Simulation summary

With DFT-r2SCAN, we obtain for FeLaY2 (Pnma) a Fe-site Vzz of 4.72 ×10²¹ V/m² and an EFG asymmetry (Fe) of 0.12.
With DFT-r2SCAN, we obtain for B2NaPt6Sr (P6/mmm) a Na-site Vzz of 2.94 ×10²¹ V/m², an EFG asymmetry (Na) of 0.00, a Na NQCC (absolute value) of 7.39 MHz, a highest Na NQR frequency of 3.69 MHz, a Sr-site Vzz of 12.1 ×10²¹ V/m² and an EFG asymmetry (Sr) of 0.00.
With DFT-r2SCAN, we obtain for Sr2Ge2Si (C2/m) a Si-site Vzz of -3.69 ×10²¹ V/m² and an EFG asymmetry (Si) of 0.85.
Calculations on MnMoP2Sr (I-4m2) with DFT-r2SCAN yield a Sr-site Vzz of -4.11 ×10²¹ V/m², an EFG asymmetry (Sr) of 0.00, a Sr NQCC (absolute value) of 30.3 MHz, a highest Sr NQR frequency of 5.05 MHz, a Mo-site Vzz of 2.57 ×10²¹ V/m² and an EFG asymmetry (Mo) of 0.00.